Simulation summary

* gas-phase reaction GeH3(iPr) → GeH4 + propene: ωB97M-V imaginary frequency of the transition state (absolute value) 1239 cm⁻¹, length of the C-H bond being cleaved at the first-order saddle point 1.362 Å, length of the Ge-C bond being cleaved at the first-order saddle point 2.284 Å, TS Ge-H bond distance (bond being made) 1.721 Å
* the reaction CH3NCH* → CH3NC* + H* on Ru/Si-terminated CsCl-type RuSi(110): harmonic transition-state theory on RPBE//rev-vdW-DF2 log10 k_fwd (s⁻¹) at 200 °C 1.7, log10 k_fwd (s⁻¹) at 300 °C 3.7, log10 k_fwd (s⁻¹) at 400 °C 5.1, log₁₀(k_−1/s⁻¹), reverse step, per site with θ = 1 for each reacting adsorbate, T = 300 °C -0.3
* the gas-phase dissociative electron attachment e⁻ + GaH2(OtBu) → GaH(OtBu)⁻ + H: CCSD(T)//ωB97X-D3(BJ) (remark: not checked against measurements) thermochemical threshold at 0 K 1.82 eV
* amorphous HfO2 with 6.7 OH per nm², reaction O-H* + HfCp(NMe2)3 → O-Hf(C5H5)(NMe2)2* + HNMe2 (HfCp(NMe2)3 = (cyclopentadienyl)tris(dimethylamido)hafnium) at a full inhibitor layer of pivalic acid (bound by tBuCOOH + OH* → C5H9O2* + H2O; 3.3 per nm²), 1.19 nm² cell, gas at 10 Pa: transition-state theory on rev-vdW-DF2//r2SCAN+rVV10 (remark: not checked against measurements; a surface atom is drawn up, over an unknown barrier; an unconfirmed saddle; one patch of a glass that a learned potential made; with estimated vibrations) log10 of the net rate per site in s⁻¹ at 150 °C, ignoring competing reactions -32.1, log10 of the net rate per site in s⁻¹ at 250 °C, ignoring competing reactions -27.3, log10 of the net rate per site in s⁻¹ at 350 °C, ignoring competing reactions -24.1
* MgCl2(10-14) facet, reaction Mg* + 2 Cl* + NMe3(g) → Mg vacancy + MgCl2(NMe3)(g) at a top Mg atom (originally bonded to 5 Cl), lateral cell area of 1.56 nm²: HSE06-D3(BJ)//r2SCAN+rVV10 (remark: not checked against measurements) overall reaction energy per removed atom 2.09 eV
* amorphous Ga2O3, one He atom: PBE0-D3(BJ) on r2SCAN+rVV10 geometries (remark: not checked against measurements; a learned potential made the glass) energy of solution at the energetically preferred site (w.r.t. the free gas, negative means bound, median of 5 model cells) 0.11 eV
* sinoite (Si2N2O), nitrogen antisite on the oxygen site next to a hydrogen interstitial, charge 0, Cs symmetry, atom: the defect's H, with 1 N as neighbours: r²SCAN largest eigenvalue of the on-site force-constant matrix (all other atoms held fixed) 42.8 eV/Å², second-largest eigenvalue of the single-atom Hessian (all other atoms frozen) 5.02 eV/Å², self-force constant along the softest principal axis with the rest of the lattice frozen 0.48 eV/Å², H − D isotopic difference in harmonic zero-point vibrational energy (ZPVE) 87 meV
* amorphous indium gallium zinc oxide with an atomic ratio of In:Ga:Zn = 4:1:1, Zn atom (neighbours O at 1.93, 1.95, 2.18 and 2.19 Å; H at 1.90 Å; nearest metal In at 2.76 Å; 1.9 Å from the defect) at an O vacancy holding two H (charge +2; as one H on metal and a hydroxyl; the missing O was bonded to 3 In and 1 Zn; nearest metals Zn at 1.9 Å, In at 2.1 Å, In at 2.2 Å, In at 2.4 Å and In at 3.6 Å): HSE06 ΔSCF on r2SCAN geometries (remark: not checked against measurements; a learned potential made the glass; without the cell's charged background, about 0.2 eV higher per unit of positive charge) ΔE_B(Zn 2p) with respect to the pristine-film Zn average 0.62 eV